First-principles data

Sr12Si3GeO4 (Pm) (-1.5% uniaxial strain along [001]) was studied in r2SCAN meta-GGA, where its lattice constant a equals 7.164 Å, its lattice constant b equals 10.13 Å, its lattice constant c equals 7.049 Å, its density equals 4.130 g/cm³, its mean distance to the nearest neighbour equals 2.676 Å and its shortest distance from Sr to its first shell of neighbours equals 2.542 Å.